Computed values

Ta2Co6B [Fm-3m] by r2SCAN, with independent particles -> Im(ñ) of the film at 193 nm 2.44, film n at 193 nm 1.50
K2Sn2S5 [C2/c] by r2SCAN+rVV10 with the gap of HSE06, with independent particles -> Im(ñ) of the film at 193 nm 1.61, film n at 193 nm 2.58